With r²SCAN+rVV10, we obtain for Co₆MoNb (P4/mmm, #123) an electronic DOS in a window of about ±0.2 eV centered on the Fermi energy of 0.887 states/eV per atom.

Calculations on CoFe (Cm, #8) with LDA yield an electronic DOS in a window of about ±0.2 eV centered on the Fermi energy of 0.768 states/eV per atom, a spin polarisation near the Fermi level of -63.53 % and a highest spin magnetic moment among all atomic sites of 2.715 μ_B. In the lab, CoFe (CuZn type, Pm-3m) shows an ordered moment of 3 μB (for Fe, ordered state).